Within LAK, BaSrTi2O6 in P4/mmm (P4/mmm-type order, 33% pairs of dissimilar atoms) (remark: doubtful: it includes the strain energy of another functional's geometry) is found to have an energy relative to the Fm-3m order of -8.293 meV/atom.

Within PET-OMat-S+D3(BJ) (machine-learned potential), Rb2ScAgBr6 in P4/mmm (P4/mmm-type order, 33% pairs of dissimilar atoms) is found to have an energy relative to the Fm-3m order of 48.56 meV/atom.

Ca2TiSiO6 in P4/mmm (P4/mmm-type order, 33% pairs of dissimilar atoms) was studied in RPBE (remark: doubtful: it includes the strain energy of another functional's geometry), where its energy relative to the Fm-3m order equals 51.17 meV/atom.

Within optB88-vdW, Pb2TiSnO6 in P4/mmm (P4/mmm-type order, 67% pairs of dissimilar atoms) is found to have an energy relative to the Fm-3m order of 12.15 meV/atom.

Within PET-OMat-S+D3(BJ) (machine-learned potential), Cs2LiSbCl6 in P4/mmm (P4/mmm-type order, 67% pairs of dissimilar atoms) is found to have an energy relative to the Fm-3m order of 36.55 meV/atom.

K2NaScF6 in P4/mmm (P4/mmm order with 67% unlike pairs) was studied in PET-OMAD-S (machine-learned potential), where its energy relative to the Fm-3m order equals 58.34 meV/atom.

Within DFT (PBEsol), Cs2YAgCl6 in P4/mmm (P4/mmm-type order, 67% pairs of dissimilar atoms) is found to have an energy relative to the Fm-3m order of 27.48 meV/atom.

Ba2SnPbO6 in P4/mmm (P4/mmm-type order, 33% pairs of dissimilar atoms) was studied in DFT (PBEsol) (remark: doubtful: it includes the strain energy of another functional's geometry), where its energy relative to the Fm-3m order equals 6.383 meV/atom.

BaCaTi2O6 in P4/mmm (P4/mmm-type order, 67% pairs of dissimilar atoms) was studied in DFT (PBEsol), where its energy relative to the Fm-3m order equals -6.761 meV/atom.

Within DFT (PBEsol), Ca6SnGeO2 in P4/mmm (P4/mmm-type order, 33% pairs of dissimilar atoms) is found to have an energy relative to the Fm-3m order of -3.147 meV/atom.

Cs2AgYBr6 in P4/mmm (P4/mmm-type order, 33% pairs of dissimilar atoms) was studied in PBEsol+SOC (remark: doubtful: it includes the strain energy of another functional's geometry), where its energy relative to the Fm-3m order equals 45.62 meV/atom.

Within BLYP+U, Ba2FeTeO6 in P4/mmm (P4/mmm-type order, 33% pairs of dissimilar atoms) (remark: doubtful: it includes the strain energy of another functional's geometry) is found to have an energy relative to the Fm-3m order of 55.04 meV/atom.

Within DFT (PBEsol), MgPb2TeO6 in P4/mmm (P4/mmm order with 33% unlike pairs) (remark: doubtful: it includes the strain energy of another functional's geometry) is found to have an energy relative to the Fm-3m order of 131.7 meV/atom.

Sr2HfTiO6 in P4/mmm (P4/mmm-type order, 33% pairs of dissimilar atoms) was studied in r2SCANh (remark: doubtful: it includes the strain energy of another functional's geometry), where its energy relative to the Fm-3m order equals 13.81 meV/atom.

Within DFT (r2SCAN), Ba2ScSbO6 in P4/mmm (P4/mmm-type order, 67% pairs of dissimilar atoms) is found to have an energy relative to the Fm-3m order of 37.26 meV/atom.

Within DFT (PBEsol), Sr2TiSnO6 in P4/mmm (P4/mmm order with 67% unlike pairs) is found to have an energy relative to the Fm-3m order of 7.993 meV/atom.